Calculated properties

Within r2SCAN+rVV10, polar orthorhombic (Pca21) HfO2 with Al on 6.25% of the cation sites and compensating vacancies on 1.56% of the O sites ((001) film at +2% biaxial strain, one quasi-random Hf30Al2O63 cell) is found to have a calculated density of 9.849 g/cm^3 and an effective phonon frequency of the polar modes of 276 cm-1.
Within binary-encounter-Bethe (BEB) theory on Hartree-Fock orbitals with an ωB97M-V threshold, gaseous SnMeF2 (name: difluoro(methyl)tin) (remark: not checked against measurements) is found to have a peak electron-impact total ionization cross section (TICS) of 7.72 Å² and a position of the maximum in the electron ionisation cross-section of 90 eV.
The reaction [C6H3N3]H* + RuO4 → [C6H3N3]ORuO2(OH)* at a full inhibitor layer of benzotriazole (bound by benzotriazole → C6H4N3* + ½ H2; 5.0 per nm²), less one molecule per cell, on clean (100) surface of TiN (1.78 nm² cell) was studied in r2SCAN+rVV10, where its Bader charge of the reacting C atom at the transition state equals 0.08 e and its Bader charge of the reacting H atom at the transition state equals 0.22 e.
The reaction O-H* + Hf(NMe2)4 → O-Hf(NMe2)3* + HNMe2 (Hf(NMe2)4 = tetrakis(dimethylamido)hafnium) at a full inhibitor layer of bis(dimethylamino)dimethylsilane (bound by SiMe2(NMe2)2 + H* → SiC4H12N* + C2H7N; 2.1 per nm²) on OH-terminated amorphous SiO2 (4.1 OH nm⁻²) (1.45 nm² cell, gas at 10 Pa) was studied in transition-state theory on optB88-vdW//r2SCAN+rVV10 (remark: not checked against measurements; one patch of a glass that a learned potential made; the slab has a lower form; with estimated vibrations), where its Arrhenius activation energy at 250 °C, relative to the adsorbed state equals 0.53 eV, its log10 k_fwd (k_fwd in s⁻¹, adsorbed reactant) at 250 °C equals 6.1, its log10 of the back-reaction rate constant in s⁻¹ at 250 °C equals 4.0, its Arrhenius activation energy of the gaseous product's desorption step, 250 °C equals 0.37 eV, its log10[k_des(product) (s⁻¹)] at 250 °C equals 11.9 and its decadic logarithm of the reaction probability per incident molecule at 250 °C equals -4.5.
Within r2SCAN, an O atom (bonded to 3 In and 1 Ga; 2.90 Å from the defect) at interstitial H (charge -1; as H on metal; nearest metals In at 1.9 Å, In at 2.0 Å, Zn at 2.5 Å, Ga at 2.7 Å and Zn at 3.1 Å) in amorphous In-Ga-Zn oxide (In:Ga:Zn = 2:2:1) (remark: such values missed their lab check; a learned potential made the glass; usually not the lowest form at this charge; includes a lasting rearrangement of the glass) is found to have a ¹⁷O quadrupole coupling constant (C_Q) of 1.63 MHz and a η_Q of 0.74.
The reaction HfCp(NMe2)3 → Hf(C5H5)(NMe2)2* + NMe2* (HfCp(NMe2)3 = (cyclopentadienyl)tris(dimethylamido)hafnium) on a-MoO3 with 4.1 OH/nm² (Mo native oxide model) (1.46 nm² cell) was studied in optB88-vdW//r2SCAN+rVV10 (remark: r2SCAN+rVV10 missed its lab check on barriers; a lower path may exist; one patch of a glass that a learned potential made; the path was followed in a higher electronic state), where its ΔE_TS (vs. separated reactants) equals -0.90 eV.
An O atom (neighbours Ga at 1.81 Å (which has 4 O), Zn at 1.86 Å (3 O), In at 2.44 Å (4 O); 3.69 Å from the defect) at an O vacancy holding one H (charge -1; as H on metal; the missing O was bonded to 2 In and 1 Ga; nearest metals Ga at 1.7 Å, In at 2.6 Å, Ga at 3.2 Å, Zn at 3.3 Å and In at 3.5 Å) in amorphous InGaZnO4 of low density (4.75 g/cm³) was studied in HSE06 on r2SCAN geometries (remark: such values missed their lab check; a learned potential made the glass; it may ionize in a larger cell; metals trap two of the electrons, and in HSE06 such forms are almost never as stable as charge +1), where its ¹⁷O quadrupole coupling constant (C_Q) equals -6.87 MHz and its η_Q equals 0.42.
A Ru_In center in bixbyite diindium trioxide [Ia-3] (charge +2, spin 3/2, on the In site with 6 O at a mean 2.18 Å, about S6 symmetry, nucleus: In with 6 O at 2.11 to 2.24 Å, 3.85 Å from the atom with the most spin, mean of 6 alike) was studied in DD-PBE0 on HSE06 geometries, where its NQCC of ¹¹⁵In equals -139 MHz and its N↑ − N↓ in the atom's Voronoi cell equals 0.002 electrons.